| Compound | Space group | experiment | Method | Result |
|---|---|---|---|---|
| Mg4Pt2Au | R-3m | - | r2SCAN | formation energy -0.73 eV per atom |
| Sr4Pd2Ag3 | C2/m | - | r2SCAN | formation energy -0.35 eV per atom |
| C12H32N2O20P4Sn6 | P-1 | - | r2SCAN+rVV10 | electron density of states mass 4.4 m_e; effective density of conduction states at 300 K 2.3e+20 per cm³; distance to the next conduction band 0.20 eV; hole mass 8.2 m_e; hole density of states mass 7.4 m_e; effective density of valence states at 300 K 5e+20 per cm³ |
| MoPt2Si3 | Pmc2_1 | - | r2SCAN | unscreened plasma energy of free electrons 3.61 eV; least unscreened plasma energy over polarisations 2.54 eV; lowest plasmon 21.08 eV; sunlight absorbed by an opaque piece 55 %; daylight through a 10 nm film 27 %; width of hyperbolic range 0.09 eV |
| NbMoS4 | Cmm2 | - | r2SCAN+rVV10 shifted to the HSE06 gap | calculated onset above band gap 0.22 eV; onset of direct absorption at 10 per μm 0.75 eV; direct absorption at 589 nm 1.4 per μm; efficiency of an ideal solar cell 0.5 μm thick by direct absorption 13.5 % |
| K2PbSnSb2 | P3m1 | - | r2SCAN+rVV10 | mean Bader basin volume (K) 20.8 Å³; mean Bader basin volume (Pb) 34.5 Å³; mean Bader basin volume (Sn) 34.4 Å³; mean Bader basin volume (Sb) 42.5 Å³ |
| ZrNbW6 | P4/mmm | - | r2SCAN | mean Bader charge (Zr) 1.23 e; mean Bader charge (Nb) 0.78 e; mean Bader charge (W) -0.33 e |
| CaCrNpO6 | P-31c | - | r2SCAN+U | sizes of spin moments (with spin-orbit coupling, Cr) 2.34 μB; sizes of spin moments (with spin-orbit coupling, Np) 0.19 μB; net spin moment (with spin-orbit coupling) 2.97 μB per formula unit |
| iron(II,III) oxide | Cmcm | Fe3O4 (Fd-3m): ordered moment 3.82 μB (single crystal, for Fe, 298 K, A (tetrahedral) site, 1.2% Ti, room temperature uncertain) | r2SCAN+U | largest spin moment within a sphere 3.89 μB; best other order less best altermagnet -57 meV per magnetic atom |
| Ca2LaMg2 | Cmcm | - | r2SCAN | resistivity times mean free path along worst axis 65.5 ×10⁻¹⁶ Ω m²; spin polarisation of current 3 % |
| VPd4Pt3 | Immm | - | r2SCAN | states at Fermi level with spin-orbit coupling 0.99 per eV per atom |
| BaAg2GeSe2S2 | C2 | - | r2SCAN+rVV10 | field gradient Vzz (Ag) -12.8 ×10²¹ V/m²; field gradient's asymmetry (Ag) 0.59; field gradient Vzz (Ba) -3.32 ×10²¹ V/m²; field gradient's asymmetry (Ba) 0.44; quadrupole coupling size (Ba) 18.9 MHz; highest NQR line (Ba) 9.77 MHz |